Calculated properties

With HSE06 on r2SCAN geometries, we obtain for a Ga atom (bonded to 5 O at 1.88 to 1.99 Å) in amorphous indium gallium oxide with an atomic In:Ga ratio of 1:2 (no defects, quench #5) (remark: such values missed their lab check; a learned potential made the glass) a ⁷¹Ga QCC (C_Q) of 9.4 MHz. With ωB97M-V/SMD//B3LYP-D4, we obtain for Al–As bond cleavage in AlCl2(H2O)-AsH2 (a cluster model of AlAs) by HBr in aqueous solution (1 M pre-complexed etchant, +3 explicit H2O, direct reaction, no adduct formed) (remark: this method missed its lab check; another path, with a much lower barrier, may be taken instead; the metal has fewer neighbors than in many solids, so may react far more easily than its film; the metal may hold too few waters; ωB97M-V's barriers on metals are below measured ones) a gas-phase electronic contribution to the activation free energy at 25 °C of 89.1 kJ mol⁻¹, an implicit solvation contribution to the free energy barrier at 25 °C of -45.5 kJ mol⁻¹, a ΔZPVE term in ΔG‡ (25 °C) of -3.3 kJ mol⁻¹, a thermal enthalpy contribution to the Gibbs free energy of activation at 25 °C of 1.1 kJ mol⁻¹ and an entropic contribution (−TΔS‡) to the Gibbs free energy of activation at 25 °C of -7.0 kJ mol⁻¹. With r2SCAN+rVV10, we obtain for the reaction CoCp(CO)2 → Co(C5H5)(CO)* + CO (neutral ligand's displacement) on hydroxylated m-HfO2(-111) (2.3 terminal OH nm⁻², 2.3 bridging OH nm⁻²) (surface supercell of 1.31 nm²) a zero-point vibrational energy (ZPVE) correction to the adsorption energy of the reactant before it reacts of 0.04 eV and a zero-point vibrational contribution to the energy of reaction, from isolated reactants to isolated products of -0.06 eV. Calculations on vacant N site near the junction of Si3N4 with the (111) surface of Si (a-Si3N4 side, 1.2 Å from interface 1, site with 3 Si nearest neighbors) with r2SCAN meta-GGA (remark: one site in one model; shallow levels aren't counted; the defect moves or rebonds away from this site) yield a most stable defect charge state with the Fermi energy at the top of the silicon valence band of 1 e and a stable charge state at the Si CBM of -1 e. Calculations on HCOOH on Ru(10-15) in the presence of preadsorbed Cp (1.8 × 10¹⁴ cm⁻²) (A = 1.69 nm²) with rev-vdW-DF2 yield a shortest O–Ru bond length between adsorbate and surface of 2.01 Å, a shortest C–Ru bond length between adsorbate and surface of 2.12 Å, a largest O-C bond length inside the adsorbate of 1.44 Å, an internal C-H bond length of the adsorbate of 1.10 Å and an internal O-H bond length of the adsorbate of 0.99 Å. Calculations on a Zn atom (bonded to 4 O; 3.37 Å from the defect) at interstitial H (charge -1; as H on metal; nearest metals Zn at 1.6 Å, Zn at 1.7 Å, Zn at 2.4 Å, Zn at 2.5 Å and In at 3.1 Å) in amorphous In-Zn oxide (In:Zn = 1:5) with r2SCAN meta-GGA (remark: such values missed their lab check; a learned potential made the glass; usually not the lowest form at this charge) yield a ⁶⁷Zn quadrupole coupling constant (C_Q) of -9.7 MHz and a quadrupole asymmetry parameter η of 0.76. Calculations on the reaction Sn-O + CH3OH → Sn-OCH3 + H-O of one molecule with one Sn-O bond in a-SnO2 (average of 3 typical bonds) with r2SCAN+rVV10 (remark: this method missed its lab check on reaction energies; a learned potential made the glass; the search is unsure in glasses with a metal; many such bonds gave no path; at some sites the attacked bond doesn't fully break; at some sites it includes a lasting rearrangement of the glass) yield a ΔE_rxn (vs. free molecule + empty glass, negative = favourable) of 2.85 eV. With r2SCAN ΔSCF, we obtain for the F_N-Ca_Ga complex in GaN (charge -1, atom: Ca with 1 F at 2.14 Å and 3 N at 2.21 to 2.26 Å, part of the defect) (remark: such values missed their lab check, which had only other elements) a Ca 2p XPS chemical shift vs. Ca on the Ga site (q = -1) of 0.37 eV, an initial-state Ca 2p binding-energy shift with respect to the Ca_Ga defect with charge -1 of 0.49 eV and a final-state contribution to the Ca 2p core-level shift relative to Ca on the Ga site in charge state -1 of -0.12 eV. With r2SCAN+rVV10, we obtain for an α-In2Se3-type monolayer of Al2Se2Te (Se-Al-Te-Al-Se from the bottom) (uniform P reversal with clamped lattice, initial state with the 4-coordinated metal below and the 6-coordinated metal above, s the all-atom path length) (remark: not checked against measurements; the gap closes away from the polar form, so it's sensitive to the k-mesh) a relative energy ΔE at path coordinate s = 2.19 Å of 31.3 meV per 5-atom cell and a relative energy ΔE at path coordinate s = 2.51 Å of 18.8 meV per 5-atom cell. Calculations on the pre-reactive complex for gas-phase ligand exchange between Rh(CH3)F5 and Al(CH3)3 to form Rh(CH3)2F4 and Al(CH3)2F (quartet PES) with ωB97X-D3(BJ) yield an additional inter-reactant F–Al bond distance of 1.95 Å, a Mayer bond order of the additional F–Al bond between the two reactants of 0.39, a total Hirshfeld charge of the reactant 1 fragment of -0.12 e and a N_α − N_β on the first reactant fragment of 2.01. Calculations on Be on C's site next to Ge on C's site in C (space group Fd-3m) (in its lowest form at each charge) with DD-r2SCAN (remark: the pair may not be bound) yield a lowest principal value of the force dipole tensor at defect charge q = -2, Fermi level at the top of the valence band (positive when it dilates the crystal) of 39.7 eV, an intermediate principal value of the elastic dipole tensor (positive = expansive) for charge state -2, Fermi level at the VBM of 43.3 eV and a largest eigenvalue of the defect force-dipole tensor at charge -2, with the Fermi level at the valence band edge (positive when the defect expands the lattice) of 43.3 eV. With HSE06 on r2SCAN geometries, we obtain for a Zn atom (bonded to 4 O at 1.91 to 1.98 Å) in amorphous indium zinc oxide with an atomic In:Zn ratio of 2:1 (no defects, quench #4) (remark: such values missed their lab check; a learned potential made the glass) a ⁶⁷Zn quadrupole coupling constant (C_Q) of -12.8 MHz. Calculations on a Si atom (bonded to 1 F at 1.61 Å, 2 Ge at 2.34 to 2.35 Å and 1 Si at 2.42 Å; bonded to the added F; 0.7 Å into the Si0.75Ge0.25 from the Si0.75Ge0.25/SiO2 interface at the channel's lower face) at a Si dangling bond (backed by two Ge and one Si) with added F (charge 0; at the Si0.75Ge0.25/SiO2 interface at the channel's lower face) in a stack of HfO2/SiO2 on Si0.75Ge0.25(001) strained to Si with HSE06 hybrid DFT (remark: one small model of the interface; the alloy is an ordered stand-in) yield a q_IAO(Si) in the ground state of 0.62 e. Calculations on Sn at the Σ11 (113)[1-10] STGB in fcc Rh (substitutional at Rh site, 2.78 solute atoms/nm²) with LAK + Landauer transport (remark: the same calculation in r2SCAN missed its lab check on pure metals' clean boundaries; may not be converged) yield an excess specific resistance relative to the clean boundary of 0.198 fΩ m², a specific resistance of 0.384 fΩ m², a mean electron reflectance of 47.8 % and a Landauer–Büttiker conductance per unit area of 1.245 ×10¹⁵ S/m². Calculations on an O atom (neighbours Ga at 1.88 Å (which has 4 O), Ga at 1.98 Å (4 O), Zn at 2.00 Å (4 O)) in amorphous gallium zinc oxide with an atomic Ga:Zn ratio of 5:1 (no defects, quench #8, broadening = 1 eV, energy calibrated to expt. ZnO peak) with r2SCAN with half a core hole (remark: not checked against measurements; a learned potential made the glass) yield a X-ray absorption cross-section σ at O K-edge peak 1 of 3 of 1.21 Mb, an O K-edge XAS intensity at the top of peak 2 of 3 (as a cross section) of 0.88 Mb and a σ_peak (O K-edge XAS, peak 3 of 3) of 0.66 Mb. Calculations on the etch step (*O)SiF3 + NF3(g) → *ONF2 + SiF4(g) (NF3 breaking the last Si-O back bond; once the site has reacted with 2 HF) on amorphous SiO2 with a surface F coverage of 4.1 nm⁻² (scission of the 1.60 Å bond at the Si with starting bonds Si-F 1.56, 1.57, 1.57 Å and Si-O 1.60 Å, in-plane cell area 1.45 nm²) with HSE06-D3(BJ)//r2SCAN+rVV10 (remark: one edge is a state of the slab's back; one patch of a glass that a learned potential made; one site of one small amorphous model; the surface is metastable, as it has a lower form) yield a calculated band gap of the thin slab before the reaction step, including surface states of 7.71 eV, an E_HOMO (slab, before reaction, vs. vacuum) of -9.67 eV, a vacuum-aligned LUMO level of the starting slab of -1.96 eV, a calculated band gap E_g of the thin slab after reaction (surface states included, any gas-phase product removed) of 7.52 eV, a highest occupied energy level of the slab relative to vacuum after the reaction step and removal of any gaseous product of -9.78 eV and a position of the slab's lowest empty electronic level after the step and loss of any gaseous product (vacuum level set to zero) of -2.26 eV.